crystal & space group & theory & remark & result \\
\hline
orthorhombic PdSe$_{2}$ (001) covered by hexagonal LaBr$_{3}$ (10-11) & - & r2SCAN+rVV10 with HSE06 band edges & - & valence band offset (LaBr$_{3}$ relative to PdSe$_{2}$) -2.33 eV \\
Pna21 MgSiN2(010) on P2/c ScNbO4(010) & - & r2SCAN+rVV10 & - & work of separation W$_{sep}$ 2.17 J m⁻²; shortest distance across the interface 1.77 Å; interface dipole barrier 0.563 eV \\
cubic ScPt$_{3}$ (100) grown on tetragonal Pb$_{2}$ZrTiO$_{6}$ (110) [perovskite (100)] & - & r2SCAN+rVV10 & this method failed a lab check: work of separation & work of separation W$_{sep}$ 2.38 J m⁻² \\
cubic BAs (111)A grown on cubic BeS (111)B, fit 2 & - & r2SCAN+rVV10 & - & work of separation W$_{sep}$ 2.70 J m⁻²; shortest distance across the interface 1.99 Å; interface dipole barrier 0.768 eV \\
ZnIn2SnO6 & Ibca & r2SCAN meta-GGA & - & theoretical density 6.84 g cm⁻³; energy relative to the most stable decomposition products 30 meV/atom; atomization energy per atom 4.44 eV atom⁻¹ \\
Pm-3m VTc(110) on Cmc21 Si2N2O(110) & - & r2SCAN+rVV10 & - & shortest distance across the interface 1.87 Å; interface dipole barrier -0.181 eV \\
CaTeO$_{3}$ bilayer & - & r2SCAN+rVV10 & this method failed a lab check: normal stiffness & out-of-plane interlayer force constant per unit area 67.6 GPa/nm \\
amorphous SiO2/HfO2 with an oxide layer of 50% Al and 50% Ta & - & r2SCAN meta-GGA & a learned potential made the glass & ΔV$_{T}$ 0.101 V; change in thickness on adding the layer 2.63 Å; excess energy per cation over the crystalline oxide 0.337 eV \\
PtTeS/HfS$_{2}$ vdW heterojunction & - & r2SCAN+rVV10 with HSE06 band edges & this method failed a lab check: barrier for holes & valence band offset (HfS$_{2}$ relative to PtTeS) -0.389 eV \\
cubic LaRh$_{2}$ (111) grown on rhombohedral MoS$_{2}$ (0001) & - & r2SCAN+rVV10 & - & shortest distance across the interface 2.36 Å; interface dipole barrier -1.78 eV \\
Pm-3m BaZrO3(100) on P42/mnm NiF2(100) & - & r2SCAN+rVV10 with HSE06 band edges & - & valence band offset (BaZrO$_{3}$ relative to NiF$_{2}$) 0.831 eV; conduction band offset (BaZrO$_{3}$ relative to NiF$_{2}$) -0.479 eV \\
hexagonal AlN (10-10) grown on tetragonal Sr$_{4}$P$_{2}$O (001) & - & r2SCAN+rVV10 & - & work of separation W$_{sep}$ 1.84 J m⁻²; shortest distance across the interface 2.44 Å; interface dipole barrier 2.01 eV \\
triclinic In$_{4}$Sn$_{3}$O$_{12}$ (01-1) grown on orthorhombic PtO$_{2}$ (110) & - & r2SCAN+rVV10 & - & work of separation W$_{sep}$ 2.03 J m⁻²; shortest distance across the interface 1.95 Å; interface dipole barrier -1.29 eV \\
cubic NbIr$_{3}$ (110) grown on cubic Pd (110), fit 3 & - & r2SCAN+rVV10 & - & work of separation W$_{sep}$ 5.84 J m⁻²; shortest distance across the interface 2.70 Å; contact potential difference Φ(NbIr$_{3}$) − Φ(Pd) -0.925 eV \\
orthorhombic Cu$_{3}$Ge (100) grown on monoclinic ZrTe$_{3}$ (001) & - & r2SCAN+rVV10 & - & work of separation W$_{sep}$ 0.696 J m⁻²; shortest distance across the interface 2.69 Å; contact potential difference Φ(Cu$_{3}$Ge) − Φ(ZrTe$_{3}$) -0.154 eV \\
FeAsTe & P2$_{1}$/c, No. 14 & DD-r2SCANH with spin-orbit coupling & - & calculated bandgap energy 1.20 eV \\
interface between Ag and HfSiO$_{4}$ & - & r2SCAN with HSE06 band edges & a learned potential made the glass; doubtful & hole barrier height 4.61 eV \\
monolayer WSe2 on Ag(111) & - & r2SCAN+rVV10 & - & W$_{ad}$ (unrelaxed) 0.624 J m⁻²; vertical separation d$_{z}$ at the interface 2.85 Å; contact work function 4.56 eV; shift of the vacuum level caused by the 2D overlayer -0.547 eV \\
film of cubic Cu (100) on orthorhombic FeSi$_{2}$ (010) & - & r2SCAN+rVV10 with HSE06 band edges & this method failed a lab check: a barrier's change between two metals on one substrate & electron barrier height 1.13 eV; hole barrier height 0.493 eV \\
Na$_{2}$O (110)/Ag (111) interface & - & r2SCAN+rVV10 & this method failed a lab check: a work of adhesion's change between two substrates & work of separation W$_{sep}$ 0.850 J m⁻²; work of adhesion (limited to the metal's work of cohesion) 0.845 J m⁻²; wetting angle 109 degrees \\
film of cubic VIr$_{3}$ (110) on cubic Cu$_{3}$VS$_{4}$ (110) & - & r2SCAN+rVV10 with HSE06 band edges & this method failed a lab check: a barrier's change between two metals on one substrate & electron barrier height 0.431 eV; hole barrier height 1.57 eV \\
tetragonal Mo$_{2}$N (001) grown on tetragonal AgAlSe$_{2}$ (101) & - & r2SCAN+rVV10 & - & shortest distance across the interface 2.57 Å; interface dipole barrier -0.807 eV \\
cubic PdCu$_{3}$ (110) grown on hexagonal GaN (11-20) & - & r2SCAN+rVV10 & - & shortest distance across the interface 1.96 Å; interface dipole barrier -0.195 eV \\
ScOBr on CdPSe3 & - & HSE06 with r2SCAN's spin-orbit shift & - & calculated bandgap of CdPSe$_{3}$ 2.37 eV; calculated bandgap of ScOBr 4.83 eV \\
hexagonal Pd$_{2}$Ge (10-10) grown on trigonal Sc$_{2}$C (01-11), fit 3 & - & r2SCAN+rVV10 & - & work of separation W$_{sep}$ 3.16 J m⁻²; shortest distance across the interface 2.15 Å; contact potential difference Φ(Pd$_{2}$Ge) − Φ(Sc$_{2}$C) 1.54 eV \\
Fm-3m Ac(111) on R-3c AlF3(01-12), fit 3 & - & r2SCAN+rVV10 with HSE06 band edges & this method failed a lab check: a barrier's change between two metals on one substrate & electron barrier height 2.90 eV; hole barrier height 7.85 eV \\
amorphous Ca0.6Zr0.4O1.4 on GaN & - & r2SCAN with hybrid band edges & a learned potential made the glass & hole tunneling barrier 0.753 eV \\
Si (110)/ZrGe interface & - & r2SCAN with HSE06 band edges & - & electron barrier height 0.453 eV; hole barrier height 0.666 eV \\
Sr-terminated SrHfO$_{3}$ (010)/Tl (0001) interface & - & r2SCAN+rVV10 with HSE06 band edges & - & electron barrier height 2.73 eV \\
RuTl on amorphous SiO2 & - & r2SCAN meta-GGA & a learned potential made the glass & EWF 3.94 eV; Φ$_{m}$ of the separated electrode 3.69 eV; W$_{sep}$ (unrelaxed) 0.131 J m⁻² \\
TiSi$_{2}$O$_{6}$ & C2/c, No. 15 & r2SCAN meta-GGA & - & net magnetic moment μ 0.00 Bohr magnetons per atom \\
HfO$_{2}$ (100) [Pca2$_{1}$] grown on tetragonal ZrO$_{2}$ (001) & - & r2SCAN+rVV10 & - & work of separation W$_{sep}$ 3.52 J m⁻²; shortest distance across the interface 2.13 Å; interface dipole barrier 0.161 eV \\